First-principles data

formula; symmetry; case; functional; remark; formation enthalpy [eV atom⁻¹]
tetragonal Cu₄WTi₃; I4mm, no. 107; -; DFT (PBE); -; -0.02
rhombohedral Cd₅S₄Se; R3m, no. 160; -; r2SCAN meta-GGA; doubtful: it includes the strain energy of another functional's geometry; -0.78
ZrTiHf₂Se₇Te; -; freestanding sheet; DFT (PBE); doubtful: it includes the strain energy of another functional's geometry; -1.21
SnSi2Ge3; Pmn21; -; SCAN; doubtful: it includes the strain energy of another functional's geometry; 0.07
hexagonal CuNb; P6₃/mmc, no. 194; -; MACE-MPA-0 (machine-learned potential); -; 0.60
KNa5Sb2; P3m1; -; DFT (PBEsol); -; -0.42
orthorhombic In₄Al₄Sb₇As; Fmm2, no. 42; -; DFT (PBEsol); -; -0.11
orthorhombic Li₄GeS₂O₂; Cmcm, no. 63; -; DFT (PBE); -; -1.45
Zn3SO2; Cmc21; -; MACE-MPA-0 (machine-learned potential); -; -1.26
Al₃BN₄; -; freestanding sheet; rSCAN; doubtful: it includes the strain energy of another functional's geometry; -0.93
hexagonal MoW₂NbSe₈; P6̄m2, no. 187; -; DFT-LDA; doubtful: it includes the strain energy of another functional's geometry; -0.69
ZrWMo2Se2Te6; Pm; -; PET-OMat-S (machine-learned potential); doubtful: it includes the strain energy of another functional's geometry; -0.41